DFT results

Compound, Space group, System, Theory, Remark, Net magnetic moment [μB/atom]
TiCoNiAl, F-43m, -, DFT-PBEsol, doubtful, 0.19
Pt4NiGa, Cmmm, spins ferromagnetic, DFT-r2SCAN, -, 0.21